compound & space group & case & theory & remark & result \\
\hline
monoclinic Cu$_{4}$Ir$_{3}$Pt & C2/m, no. 12 & Mn$_{\mathrm{Cu}}$ center (next to 6 Cu and 6 Ir), 1 out of 16 & r2SCAN & - & unit-cell parameter a 7.430 Å; lattice constant b 7.524 Å; c 5.291 Å; average bond length at the dopant site (12 nearest neighbors) 2.671 Å; volumetric strain based on volume per atom 0.570 % \\
rhombohedral GaIr$_{3}$Y$_{2}$ & R$\bar{3}$m, no. 166 & Y$_{\mathrm{Ga}}$[0] center, 48-site supercell, all Δμ = 0 relative to the elemental phases & PBEsol & - & energy of formation 1.68 eV \\
tetragonal AgAuHf$_{2}$Zr$_{4}$ & P4/mmm, no. 123 & - & SevenNet-l3i5 (machine-learned potential) & - & enthalpy of mixing ΔH$_{mix}$ from the P4/mmm end members HfZr$_{2}$Ag and HfZr$_{2}$Au 3.133 meV atom⁻¹ \\
tetragonal AuCuIr$_{6}$Y$_{8}$ & I4/mmm, no. 139 & - & PBEsol & - & mean atomic volume 19.9 Å³ per atom \\
cubic NpB$_{12}$ (neptunium dodecaboride) & Fm$\bar{3}$m, no. 225 & (001) surface plane, d$_{slab}$ = 3.7 Å & PBEsol & doubtful & largest atomic spin magnetic moment 3.046 μ_B \\
trigonal Ac$_{2}$ClNO & P3m1, no. 156 & Br$_{\mathrm{Cl}}$ center, 1 out of 9 & optPBE-vdW & - & theoretical maximum gap around the Fermi energy 1.725 eV; theoretical E$_{gap}$ (HOMO-LUMO) 1.725 eV \\
hexagonal SrZn$_{2}$ & P6$_{3}$/mmc, no. 194 & (10$\bar{1}$0) surface plane, d$_{slab}$ = 15.0 Å & PBEsol & - & average distance from each atom to its closest neighbor 2.822 Å; film thickness (nucleus to nucleus) 13.61 Å; closest atom–atom distance 2.588 Å \\
KLuO2 & R-3m & - & HSE06 & - & theoretical smallest direct gap 5.376 eV \\
2H-niobium diselenide & - & Cu$_{\mathrm{Nb}}$ center, 1 out of 8 & HSE06+D3(BJ) & doubtful: the cells may differ in a second way, such as a distortion that only some of them made, so their differences needn't come from the stated change & D(E) averaged from about 0.4 eV below to about 0.4 eV above E$_{F}$ 0.357 states/eV per atom \\
In5PAs4 & I4/mmm & (100) surface, 4.0 Å film & r2SCAN+SOC & - & theoretical bandgap 0.00 eV \\
Bi2Sb2Te3 & R-3m & neutral Te-on-Sb antisite, 28-atom cell, from the pure elements & MS0 & doubtful: it includes the strain energy of another functional's geometry & energy of formation 0.76 eV \\
Zr6CuGa2 & P31m & Cd substituting for Ga, 1 in 12 & r2SCAN & - & energy of substitution 1.49 eV \\
Ca2Nb2O7 & Fd-3m & Sn substituting for Nb, 1 in 8 & r2SCAN+D3(BJ)-ATM & - & total magnetic moment per cell 1 μ_B; largest atomic spin magnetic moment 0.248 μ_B \\
monoclinic AuNiSn$_{6}$ & C2/m, no. 12 & (100) surface plane, d$_{slab}$ = 9.4 Å & LDA & - & WF 4.30 eV \\
orthorhombic AlBaOSr$_{2}$ & Pmmm, no. 47 & V$_{\mathrm{O}}$[0] center, calculated in a cell of 30 atoms & r2SCAN & - & average outward breathing displacement of the defect's nearest neighbours 0.139 Å; largest displacement magnitude among host-lattice atoms 0.172 Å \\
InAlBP3 & Pmn21 & (110) surface, 10.5 Å film & r2SCAN+SOC & doubtful: it includes the strain energy of another functional's geometry & surface energy per unit area 1.04 J/m2 \\